Calculations on GdB12H12 [Cc] with HSE yield a calculated band gap Eg of 0.89 eV.
With HSE, we obtain for NaCsPH [P3m1, no. 156] a calculated band gap Eg of 2.00 eV.
With HSE, we obtain for La2Si2O7 [C2/m, no. 12] a calculated band gap Eg of 6.22 eV.
With HSE, we obtain for AgSr2As [Amm2, no. 38] a calculated band gap Eg of 0.00 eV.
With HSE, we obtain for TiTl2Br2F4 [I4/mmm, no. 139] a calculated band gap Eg of 3.27 eV.
Calculations on CeNa2Rb2Se4 [C2/m, no. 12] with HSE yield a calculated band gap Eg of 1.73 eV.
Calculations on Sn3Y8GeTe4 [R-3m, no. 166] with HSE yield a calculated band gap Eg of 0.00 eV.
Calculations on K4H5AsO16S3 [P-1, no. 2] with HSE yield a calculated band gap Eg of 6.41 eV.
With HSE, we obtain for PdCuTl2F6 [I4/mmm, no. 139] a calculated band gap Eg of 3.18 eV.
With HSE, we obtain for Sr3P2O8 [P21/c, no. 14] a calculated band gap Eg of 6.10 eV.
Calculations on CoCrBaP2 [I-4m2, no. 119] with r²SCAN yield a calculated band gap Eg of 0.00 eV.
Calculations on YScUO6 [P-31c] with r²SCAN yield a calculated band gap Eg of 2.31 eV.
Calculations on Np2KRbCl8 [P-1, no. 2] with HSE yield a calculated band gap Eg of 3.76 eV.
Calculations on AmNa3Br6 [R3, no. 146] with HSE yield a calculated band gap Eg of 2.54 eV.
With HSE, we obtain for Na5Pu3O12 [P-62m] a calculated band gap Eg of 0.00 eV.
Calculations on AmPa2O7 [R-3m, no. 166] with HSE yield a calculated band gap Eg of 2.19 eV.
With HSE, we obtain for RuCrCa2O6 [P21/c, no. 14] a calculated band gap Eg of 1.92 eV.
With HSE, we obtain for Hf2CoLaN4 [Cmcm, no. 63] a calculated band gap Eg of 0.00 eV.
With HSE, we obtain for Pt2Pd3Ni2 [C2/m, no. 12] a calculated band gap Eg of 0.00 eV.
Calculations on EuRb3Sb2O6 [P-3m1, no. 164] with HSE yield a calculated band gap Eg of 2.52 eV.
With HSE, we obtain for Zr5HfN4 [C2/m, no. 12] a calculated band gap Eg of 0.00 eV.
Calculations on VSeBr [C2/m, no. 12] with HSE yield a calculated band gap Eg of 1.34 eV.
Calculations on PbBaTeO6 [P312, no. 149] with HSE yield a calculated band gap Eg of 3.37 eV.
With r2SCAN+rVV10, we obtain for AlCs2BSe4 [C2, no. 5] a calculated band gap Eg of 3.09 eV.
Calculations on gamma-SeO2 [Pmc21, no. 26] with HSE yield a calculated band gap Eg of 5.12 eV.
With HSE, we obtain for HgMgBaF6 [Imma, no. 74] a calculated band gap Eg of 4.56 eV.
With HSE, we obtain for KAl(CO3)2 [R-3] a calculated band gap Eg of 6.78 eV.
With HSE, we obtain for Lu2ZnO4 [Fd-3m] a calculated band gap Eg of 4.18 eV.
Calculations on FeAsO [P21/c, no. 14] with HSE yield a calculated band gap Eg of 0.00 eV.
With HSE, we obtain for CuMnFeTe4 [P4122] a calculated band gap Eg of 0.00 eV.
Calculations on NaIO3 [P63, no. 173] with HSE yield a calculated band gap Eg of 5.46 eV.
Calculations on Zn3Cu4Sc2 [C2/m, no. 12] with r²SCAN yield a calculated band gap Eg of 0.00 eV.